{"compound": "TlCrVI6", "space_group": "P312", "system": "(11-20) surface, 7.1 Å film", "method": "HISS", "CBM depth below vacuum [eV]": 4.77}
{"compound": "ZnTe", "system": "tin on the tellurium site, 1/16 substitution", "method": "DFT-r2SCAN", "remark": "doubtful", "theoretical largest eigenvalue gap in the neighborhood of the Fermi level [eV]": 1.328, "expt.": "undoped ZnTe (zincblende, F-43m): band gap 2.3 eV"}
{"compound": "VPd2", "space_group": "Immm, no. 71", "system": "(100)-oriented surface, film thickness 9.4 Å", "method": "DFT-r2SCAN", "E_vac − E_F [eV]": 4.32}
{"compound": "CsScMnBr6", "space_group": "P312", "method": "HISS", "largest atomic spin magnetic moment [μ_B]": 4.705}
{"compound": "Pt2AuGa2", "space_group": "P4/mbm, no. 127", "method": "DFT-PBEsol", "ΔE_f [eV per atom]": -0.49}
{"compound": "Sc2Ge3S3Te3", "space_group": "R3m, no. 160", "method": "DFT (LDA)", "density of electronic states g(E) within roughly 0.4 eV on either side of the Fermi level [states/eV per atom]": 0.292}
{"compound": "ordered InAs0.6Sb0.4", "space_group": "C2/m, no. 12", "system": "neutral arsenic antisite on the indium site (site 1 of 3), 30-atom host supercell, chemical potentials taken from the elemental phases", "method": "DFT-PBEsol", "ΔE_f [eV]": 0.34}
{"compound": "Mg6SSe5", "space_group": "C2/m, no. 12", "method": "DFT-r2SCAN", "Debye temperature from elastic wave velocities [K]": 423.7}
{"compound": "NaHgPbSb", "space_group": "F-43m", "system": "Bi substituting for Sb, 1 in 8", "method": "DFT-PBEsol", "energy of substitution [eV]": -0.06}
{"compound": "AgAlTeSe", "space_group": "I2_12_12_1, no. 24", "method": "DFT-HSE06", "theoretical band gap [eV]": 2.08}
{"compound": "MoAl5", "space_group": "R-3c, no. 167", "system": "lithium on the molybdenum site, 1/8 substitution", "method": "DFT-r2SCAN", "energy of substitution [eV]": 2.20}
{"compound": "Rh3Cu4", "space_group": "I4/mmm, no. 139", "system": "(110)-oriented surface, film thickness 3.8 Å", "method": "DFT-r2SCAN", "E_vac − E_F [eV]": 4.98}